Computed values

TiAl3 (titanium trialuminide) in Fm-3m, #225
functional: DFT-PBEsol
density of states within about 0.2 eV of the Fermi level: 1.050 states/eV per atom
mean Fermi velocity: 3.158 10⁵ m/s

La2OsRu2Ni in C2/m, #12
functional: optPBE-vdW
density of states within about 0.2 eV of the Fermi level: 0.710 states/eV per atom

Cd2Al3 in P-3m1, #164
functional: optB86b-vdW
density of states within about 0.2 eV of the Fermi level: 0.381 states/eV per atom

Rh2NiAgAl4 in Amm2, #38, at p = 10 GPa
functional: r2SCAN+SOC
density of states within about 0.2 eV of the Fermi level: 0.380 states/eV per atom

LaRu2Ga in Cmcm, #63
functional: DFT-PBEsol
density of states within about 0.2 eV of the Fermi level: 0.782 states/eV per atom

NiSnN2 in I-42d, #122
functional: DFT (r2SCAN)
density of states within about 0.2 eV of the Fermi level: 0.638 states/eV per atom

ErAgTe2 in P-421m
functional: DFT (r2SCAN)
density of states within about 0.2 eV of the Fermi level: 1.063 states/eV per atom
spin polarisation near the Fermi level: -96.60 %
largest spin moment on one atom: 2.894 μB

WC-type molybdenum monophosphide, strained +3.6% in shear between [11-20] and [0001]
functional: DFT (r2SCAN)
density of states within about 0.2 eV of the Fermi level: 0.375 states/eV per atom
mean Fermi velocity: 6.334 10⁵ m/s
energy relative to the unstrained cell: 10.29 meV/atom
shear stress: 6.315 GPa

ordered ZnGa0.5Al0.5 in C2/m, #12, biaxially strained by -2.4% in the (001) plane
functional: DFT-PBEsol
remark: doubtful: the k-mesh, or the interpolation on it, may be too coarse
density of states within about 0.2 eV of the Fermi level: 0.285 states/eV per atom
mean Fermi velocity: 13.73 10⁵ m/s

BaLi4Y4 in I4/mmm, #139
functional: hybrid DFT (HSE06)
density of states within about 0.2 eV of the Fermi level: 0.789 states/eV per atom

BaAu2Ge in P63/mmc, #194, in the BaNi2Ge lattice
functional: DFT (r2SCAN)
density of states within about 0.2 eV of the Fermi level: 0.380 states/eV per atom

AlCu7 in P-6m2, #187
functional: OFR2
density of states within about 0.2 eV of the Fermi level: 0.261 states/eV per atom

L1₁-ordered PtCu, biaxially strained by -1.6% in the (10-10) plane
functional: OFR2
density of states within about 0.2 eV of the Fermi level: 0.443 states/eV per atom
mean Fermi velocity: 7.100 10⁵ m/s
energy relative to the unstrained cell: 7.632 meV/atom
mean in-plane stress, positive in tension: -6.234 GPa

KCaNb2O6 in Cmmm, #65
functional: HSEsol
density of states within about 0.2 eV of the Fermi level: 0.137 states/eV per atom

Ni2Pd2Si in Cmmm
functional: MVS
density of states within about 0.2 eV of the Fermi level: 0.631 states/eV per atom

TaRh6Ga in P4/mmm, #123
functional: DFT-PBEsol
density of states within about 0.2 eV of the Fermi level: 0.738 states/eV per atom

Heusler TiFe2Ga
functional: AM05
remark: doubtful: the cells may differ in a second way, such as a distortion that only some of them made, so their differences needn't come from the stated change
density of states within about 0.2 eV of the Fermi level: 0.912 states/eV per atom

GeSe (germanium monoselenide) in P63/mmc, #194, at p = 2 GPa
functional: DFT-PBEsol
density of states within about 0.2 eV of the Fermi level: 0.178 states/eV per atom
mean Fermi velocity: 7.408 10⁵ m/s

SnAs2Se2Te2 in I-4m2, #119, in the SnSb2Se2Te2 lattice
functional: DFT (r2SCAN)
remark: doubtful
density of states within about 0.2 eV of the Fermi level: 0.402 states/eV per atom

RhCu7 in Fm-3m, -2% biaxial strain in the (001) plane
functional: r2SCAN+rVV10
density of states within about 0.2 eV of the Fermi level: 0.416 states/eV per atom
energy relative to the unstrained cell: 4.957 meV/atom
mean in-plane stress, positive in tension: -3.653 GPa

MoCoNi2 in P4/mmm
functional: PBEsol+SOC
density of states within about 0.2 eV of the Fermi level: 1.462 states/eV per atom

CoN (cobalt mononitride) in P-6m2, #187
functional: rSCAN
density of states within about 0.2 eV of the Fermi level: 0.688 states/eV per atom
mean Fermi velocity: 3.351 10⁵ m/s

PtSi4 in Ccce, #68, at p = 7.5 GPa
functional: v2-sregTM
density of states within about 0.2 eV of the Fermi level: 0.107 states/eV per atom

Cd2SnMg2Se5 in I4mm, #107
functional: hybrid DFT (HSE06)
density of states within about 0.2 eV of the Fermi level: 0.059 states/eV per atom

Nb3In in P4/mmm, #123
functional: DFT (r2SCAN)
density of states within about 0.2 eV of the Fermi level: 0.602 states/eV per atom
shear modulus (Hill average): 60.66 GPa
Young's modulus (Hill average): 160.3 GPa
elastic constant C11: 230.2 GPa
elastic constant C12: 126.2 GPa
elastic constant C13: 112.3 GPa

D022 VNi3 in I4/mmm
functional: DFT (r2SCAN)
density of states within about 0.2 eV of the Fermi level: 0.614 states/eV per atom
mean Fermi velocity: 2.917 10⁵ m/s

Ag2CdPbO4 in P2/m, #10
functional: DFT-PBEsol
remark: doubtful: it relaxed to a cell whose proportions differ from the given one's by over 8%
density of states within about 0.2 eV of the Fermi level: 0.210 states/eV per atom

MgCo2BiO6 in R3, #146, at p = 12 GPa
functional: DFT-PBEsol
density of states within about 0.2 eV of the Fermi level: 0.375 states/eV per atom

FePt in Amm2
functional: DFT (r2SCAN)
density of states within about 0.2 eV of the Fermi level: 0.565 states/eV per atom
spin polarisation near the Fermi level: -46.70 %
largest spin moment on one atom: 3.220 μB
lab value: FePt (CuAuI type, P4/mmm): ordered moment 2.8 μB (for Fe, 300 K, ordered, moment parallel to c, neutron diffraction)

Ce2AsCl2I in P4mm, +3% uniaxial strain along [001]
functional: optB86b-vdW
density of states within about 0.2 eV of the Fermi level: 2.407 states/eV per atom
spin polarisation near the Fermi level: 96.17 %
largest spin moment on one atom: 1.023 μB

TaCr7 in I4/mmm, at 6 GPa
functional: DFT (r2SCAN)
density of states within about 0.2 eV of the Fermi level: 0.559 states/eV per atom
shear modulus (Hill average): 122.4 GPa
Young's modulus (Hill average): 321.1 GPa
elastic constant C11: 432.4 GPa
elastic constant C12: 253.2 GPa
elastic constant C13: 168.6 GPa

CdPt5Pd2 in I4/mmm, #139, strained +3.6% in shear between [001] and [100]
functional: DFT (LDA)
density of states within about 0.2 eV of the Fermi level: 1.206 states/eV per atom